DFT results

Within LAK, HfZr2C [Cmmm, No. 65] is found to have a density of states within about 0.2 eV of the Fermi level of 0.511 states/eV per atom and a mean Fermi velocity of 4.338 10⁵ m/s.